DFT results

formula & case & method & remark & mean Cl-Ru ICOHP for added Cl bonded to 1 Ru [eV] & ⟨ICOBI⟩(Cl–Ru), added Cl, CN_Ru = 1 \\
\hline
(0001) surface of ruthenium with a quarter monolayer of oxygen in a (2×2) array of hcp hollows, following uptake of 7.9 chlorine atoms per square nanometer & 1.01 nm² cell & r2SCAN+rVV10 & from a provisional projection & -3.39 & 0.51 \\